{"formula": "omega-Nb", "sg": "P6/mmm", "xc": "DFT (r2SCAN)", "mean Bader charge on niobium atoms [e]": 0.00}
{"formula": "BiSnSbO6", "sg": "P-31c", "xc": "DFT (r2SCAN)", "mean Bader charge on bismuth atoms [e]": 2.11, "mean Bader charge on tin atoms [e]": 2.56, "mean Bader charge on antimony atoms [e]": 3.04, "mean Bader charge on oxygen atoms [e]": -1.29}